DFT results

LAK + Boltzmann transport with a constant mean free path gives tetragonal La2Pd2Pb (space group P4/mbm, No. 127) (after r2SCAN structural relaxation) (remark: not checked against measurements) an orbital MR (B ⊥ I, Bλ = 100 T nm, three-axis average) of 2.0 %, an orbital MR (B ⊥ I, Bλ = 1000 T nm, three-axis average) of 48 %, an orbital LMR at B × MFP = 100 T nm (mean of three axes) of 0.76 % and an orbital LMR at B × MFP = 1000 T nm (mean of three axes) of 8.5 %. PBEsol + Boltzmann transport with a constant mean free path gives tetragonal RhSn2 (space group I4/mcm, No. 140) (after r2SCAN structural relaxation) (remark: not checked against measurements) an orbital MR (B ⊥ I, Bλ = 100 T nm, three-axis average) of 2.6 %, an orbital MR (B ⊥ I, Bλ = 1000 T nm, three-axis average) of 56 %, an orbital LMR at B × MFP = 100 T nm (mean of three axes) of 1.4 % and an orbital LMR at B × MFP = 1000 T nm (mean of three axes) of 21 %. r²SCAN + Boltzmann transport with a constant mean free path predicts that tetragonal Bi2PdO4 (space group I4cm, No. 108) (after r2SCAN structural relaxation) (remark: not checked against measurements; it has a gap, or nearly one, in some functional, so may be no metal) has an orbital MR (B ⊥ I, Bλ = 100 T nm, three-axis average) of 1.0 %, an orbital MR (B ⊥ I, Bλ = 1000 T nm, three-axis average) of 47 %, an orbital LMR at B × MFP = 100 T nm (mean of three axes) of 0.37 % and an orbital LMR at B × MFP = 1000 T nm (mean of three axes) of 4.2 %. LAK + Boltzmann transport with a constant mean free path gives hexagonal RbAu5 (space group P6/mmm, No. 191) (after r2SCAN structural relaxation) (remark: not checked against measurements) an orbital MR (B ⊥ I, Bλ = 100 T nm, three-axis average) of 2.8 %, an orbital MR (B ⊥ I, Bλ = 1000 T nm, three-axis average) of 58 %, an orbital LMR at B × MFP = 100 T nm (mean of three axes) of 1.3 % and an orbital LMR at B × MFP = 1000 T nm (mean of three axes) of 23 %. PBEsol + Boltzmann transport with a constant mean free path predicts that hexagonal Re2C (space group P63/mmc, No. 194) (after r2SCAN structural relaxation) (remark: not checked against measurements) has an orbital MR (B ⊥ I, Bλ = 100 T nm, three-axis average) of 0.12 %, an orbital MR (B ⊥ I, Bλ = 1000 T nm, three-axis average) of 7.6 %, an orbital LMR at B × MFP = 100 T nm (mean of three axes) of 0.039 % and an orbital LMR at B × MFP = 1000 T nm (mean of three axes) of 2.5 %. r²SCAN + spin-orbit coupling + Boltzmann transport with a constant mean free path gives tetragonal PdBi2 (after r2SCAN structural relaxation) (remark: not checked against measurements; without dispersion, so weakly bound layers or chains may lie too far apart; the lattice has imaginary phonons at 295 K in one or more functionals) an orbital MR (B ⊥ I, Bλ = 100 T nm, three-axis average) of 1.1 %, an orbital MR (B ⊥ I, Bλ = 1000 T nm, three-axis average) of 45 %, an orbital LMR at B × MFP = 100 T nm (mean of three axes) of 0.60 % and an orbital LMR at B × MFP = 1000 T nm (mean of three axes) of 19 %. LAK + Boltzmann transport with a constant mean free path predicts that tetragonal Zr4CuP (space group P4/mcc, No. 124) (after r2SCAN structural relaxation) (remark: not checked against measurements) has an orbital MR (B ⊥ I, Bλ = 100 T nm, three-axis average) of 5.2 %, an orbital MR (B ⊥ I, Bλ = 1000 T nm, three-axis average) of 110 %, an orbital LMR at B × MFP = 100 T nm (mean of three axes) of 2.2 % and an orbital LMR at B × MFP = 1000 T nm (mean of three axes) of 28 %. LAK + Boltzmann transport with a constant mean free path gives tetragonal Mo3B2 (space group P4/mbm, No. 127) (after r2SCAN structural relaxation) (remark: not checked against measurements) an orbital MR (B ⊥ I, Bλ = 100 T nm, three-axis average) of 1.8 %, an orbital MR (B ⊥ I, Bλ = 1000 T nm, three-axis average) of 35 %, an orbital LMR at B × MFP = 100 T nm (mean of three axes) of 0.77 % and an orbital LMR at B × MFP = 1000 T nm (mean of three axes) of 13 %. r²SCAN + Boltzmann transport with a constant mean free path gives L12 LaTl3 (after r2SCAN structural relaxation) (remark: not checked against measurements) an orbital MR (B ⊥ I, Bλ = 100 T nm, three-axis average) of 3.8 %, an orbital MR (B ⊥ I, Bλ = 1000 T nm, three-axis average) of 60 %, an orbital LMR at B × MFP = 100 T nm (mean of three axes) of 2.1 % and an orbital LMR at B × MFP = 1000 T nm (mean of three axes) of 32 %. HSE06 + Boltzmann transport with a constant mean free path gives orthorhombic YIrGe2 (space group Immm, No. 71) (structure optimized with r2SCAN, axes chosen so that c > b > a) (remark: not checked against measurements) an orbital MR (B ⊥ I, Bλ = 100 T nm, three-axis average) of 2.1 %, an orbital MR (B ⊥ I, Bλ = 1000 T nm, three-axis average) of 47 %, an orbital LMR at B × MFP = 100 T nm (mean of three axes) of 0.89 % and an orbital LMR at B × MFP = 1000 T nm (mean of three axes) of 17 %. r²SCAN + spin-orbit coupling + Boltzmann transport with a constant mean free path predicts that tetragonal LuCu2Si2 (space group I4/mmm, No. 139) (after r2SCAN structural relaxation) (remark: not checked against measurements) has an orbital MR (B ⊥ I, Bλ = 100 T nm, three-axis average) of 0.56 %, an orbital MR (B ⊥ I, Bλ = 1000 T nm, three-axis average) of 19 %, an orbital LMR at B × MFP = 100 T nm (mean of three axes) of 0.29 % and an orbital LMR at B × MFP = 1000 T nm (mean of three axes) of 10 %. r²SCAN + Boltzmann transport with a constant mean free path gives cubic NiCo2S4 (space group Fd-3m, No. 227) (after r2SCAN structural relaxation) (remark: not checked against measurements) an orbital MR (B ⊥ I, Bλ = 100 T nm, three-axis average) of 2.4 %, an orbital MR (B ⊥ I, Bλ = 1000 T nm, three-axis average) of 46 %, an orbital LMR at B × MFP = 100 T nm (mean of three axes) of 0.72 % and an orbital LMR at B × MFP = 1000 T nm (mean of three axes) of 10 %. PBEsol + Boltzmann transport with a constant mean free path predicts that tetragonal Zr2PdH2 (space group I4/mmm, No. 139) (after r2SCAN structural relaxation) (remark: not checked against measurements) has an orbital MR (B ⊥ I, Bλ = 100 T nm, three-axis average) of 1.2 %, an orbital MR (B ⊥ I, Bλ = 1000 T nm, three-axis average) of 39 %, an orbital LMR at B × MFP = 100 T nm (mean of three axes) of 0.56 % and an orbital LMR at B × MFP = 1000 T nm (mean of three axes) of 13 %. LAK + Boltzmann transport with a constant mean free path predicts that tetragonal YCu2Ge2 (space group I4/mmm, No. 139) (after r2SCAN structural relaxation) (remark: not checked against measurements) has an orbital MR (B ⊥ I, Bλ = 100 T nm, three-axis average) of 0.87 %, an orbital MR (B ⊥ I, Bλ = 1000 T nm, three-axis average) of 24 %, an orbital LMR at B × MFP = 100 T nm (mean of three axes) of 0.60 % and an orbital LMR at B × MFP = 1000 T nm (mean of three axes) of 15 %. PBEsol + Boltzmann transport with a constant mean free path predicts that pyrite-type PtSb2 (space group Pa-3, No. 205) (after r2SCAN structural relaxation) (remark: not checked against measurements; it has a gap, or nearly one, in some functional, so may be no metal) has an orbital MR (B ⊥ I, Bλ = 100 T nm, three-axis average) of 7.2 %, an orbital MR (B ⊥ I, Bλ = 1000 T nm, three-axis average) of 380 %, an orbital LMR at B × MFP = 100 T nm (mean of three axes) of 1.5 % and an orbital LMR at B × MFP = 1000 T nm (mean of three axes) of 12 %. r²SCAN + Boltzmann transport with a constant mean free path gives orthorhombic HfMoSi (space group Pnma, No. 62) (crystal structure from r2SCAN, cell edges b, a, c in order of increasing length) (remark: not checked against measurements) an orbital MR (B ⊥ I, Bλ = 100 T nm, three-axis average) of 2.7 %, an orbital MR (B ⊥ I, Bλ = 1000 T nm, three-axis average) of 72 %, an orbital LMR at B × MFP = 100 T nm (mean of three axes) of 1.2 % and an orbital LMR at B × MFP = 1000 T nm (mean of three axes) of 23 %.